Calculations on a single Ni adatom on Mo(110) under 3% of biaxial tension with transition-state theory on PBEsol with r²SCAN+rVV10's prefactor (remark: not checked against measurements) yield an adatom hop rate per path along the easy diffusion direction at 25 °C of 47000 s⁻¹, an adatom hop rate per path along the easy diffusion direction at 100 °C of 1.5e+06 s⁻¹, an adatom hop rate per path along the easy diffusion direction at 250 °C of 7.3e+07 s⁻¹ and an adatom hop rate per path along the easy diffusion direction at 400 °C of 6.3e+08 s⁻¹.
Calculations on incoming I atom adsorbed on Ru(0001) with 5.9 C₂H₅ per nm² already on the surface (1.02 nm² cell) with rev-vdW-DF2 (remark: this method missed its lab check on clean surfaces) yield an E_ad (negative = bound) of -2.92 eV and a change in E_ads with respect to the pristine surface (positive = less strongly bound) of 0.79 eV.
With rev-vdW-DF2, we obtain for the reaction Al(iPr-amd)Cl2* → AlCl2* + iPr-amd* on Al-terminated NiAl(100) (iPr-amd: N,N'-diisopropylacetamidinate) (remark: this method puts whole depositions too far uphill) a surface reaction energy ΔE, each adsorbate in its own cell of -0.14 eV.
With ωB97M-V//ωB97X-D3(BJ), we obtain for the gas-phase dissociative ionization e⁻ + ScCl3(py) → ScCl2(py) + Cl⁺ + 2 e⁻ (py: pyridine) (remark: not checked against measurements) a 0 K thermochemical threshold energy of 18.18 eV.
With PBEsol on HSE06 geometries, we obtain for the W_Hf–C_O pair in ordered Hf₀.₅Zr₀.₅O₂ in Pc (polar orthorhombic phase, Hf and Zr in alternate (001) planes, charge -1, spin 1/2, on the O site with 1 Hf and 2 Zr at a mean 2.11 Å, about C1 symmetry) a total spin population on the C atoms of -0.03 electrons, a total spin population on the Hf atoms of 0.02 electrons, a total spin population on the O atoms of 0.24 electrons, a total spin population on the W atoms of 0.70 electrons and a total spin population on the Zr atoms of 0.08 electrons.
Calculations on SiH₂Cl₂* on Si-terminated TaSi₂(10-12) precovered by N(CH₃)₂* at 3.9 nm⁻² (1.53 nm² cell) with optB88-vdW//rev-vdW-DF2 (remark: a rough estimate, and no saddle) yield a penetration barrier through the adlayer, relative to the gas-phase molecule of 0.38 eV.
With ωB97M-V//r²SCAN+rVV10, we obtain for the reaction H(g) + SiH3* → SiH2* + H2(g) (abstraction by a radical) at a surface C atom on (110) surface of diamond covered with hydrogen except at the reaction site (a neighbouring C bears H, 1.07 nm² cell) (remark: r2SCAN+rVV10 missed its lab check on barriers; no saddle was found) an energetic span of the reaction path, desorption included (largest rise from any state to a later one) of 0.07 eV.
With LC-ωPBE-D3(BJ)/SMD//B3LYP-D4, we obtain for Si–N bond cleavage in SiF₃-NHBH₂ (a cluster model of SiBN) by HF₂⁻ in aqueous solution (3 further explicit waters, etchant at 1 mol/L, associative path) (remark: this method missed its lab check; ωB97M-V's Si-N barriers are far below those from measured etch rates) a maximum Gibbs energy rise from the reactants or any minimum to a later transition state at 25 °C of 46.6 kJ/mol and a log10 k (Eyring, per bond, k in s⁻¹, 25 °C, 1 M etchant) of 4.6.